First-principles data

The band of the O-H stretch of weakly hydrogen-bonded OH bonded to Si (one mode per cell) at the reacting site after the step O-H* + SiHCl3 → O-SiHCl2* + HCl on amorphous SiO2 with 4.1 OH per nm² (1.5 nm² cell) was studied in GGA-PBEsol (remark: not checked against measurements; one small patch, and a learned potential made the glass; the product may have lower forms; rough, from few k-points), where its infrared intensity (per cell, summed over both in-plane directions) equals 1000 km/mol.
Within rev-vdW-DF2, the band of the Si-H stretch of SiH bonded to three Si (the higher in wavenumber of 2 such; one mode per cell) at the reacting site after the step Si-H* + SiMe3(NMe2) → Si-SiMe3* + HNMe2 on fully H-covered Si(110) surface (one terminal H per first-layer Si) (1.3 nm² cell) (remark: not checked against measurements; the product may have lower forms) is found to have an infrared intensity (per cell, field normal to the surface) of 2.3 km/mol.